Compound, Case, Functional, Remark, Result
α-quartz SiO₂(0001) surface with a geminal silanol density of 9.7 nm⁻², "ordered monolayer of the aminosilane C15H35NOSi (O-H* + R-SiMe2(NMe2) → O-SiMe2R* + HNMe2, R = 11-hydroxyundecyl), packing density 2.44 molecules/nm², 2 per supercell", rev-vdW-DF2, not checked against measurements, "reaction energy per molecule (from the uncoated surface and the gas, negative if favourable) -1.25 eV; reaction energy per area (from the uncoated surface and the gas, negative if favourable) -3.1 eV/nm²"
bare Cu(111) surface, "ordered monolayer of the phosphonic acid C10H6F17O3P (R-PO(OH)2 → RPO3* + H2, R = 1H,1H,2H,2H-perfluorodecyl), packing density 3.64 molecules/nm², 2 per supercell", BEEF-vdW on rev-vdW-DF2 geometries, not checked against measurements, "reaction energy per molecule (from the uncoated surface and the gas, negative if favourable) -1.08 eV; work function of the uncoated surface 4.97 eV"
pristine (-111) facet of monoclinic-phase HfO₂, "ordered monolayer of the phosphonic acid C11H26NO3P (R-PO(OH)2 → RPO3H* + H*, R = 11-aminoundecyl, H* on a surface anion), packing density 2.29 molecules/nm², 1 per supercell", optB88-vdW on rev-vdW-DF2 geometries, "not checked against measurements; protons moved, so the layer isn't quite the equation's product", "reaction energy per molecule (from the uncoated surface and the gas, negative if favourable) -4.86 eV"
bare W(110) surface, "ordered monolayer of the carboxylic acid C13H26O2 (R-COOH → RCOO* + ½ H2, R = dodecyl), packing density 4.04 molecules/nm², 2 per supercell", optB88-vdW on rev-vdW-DF2 geometries, not checked against measurements, "reaction energy per molecule (from the uncoated surface and the gas, negative if favourable) -3.55 eV"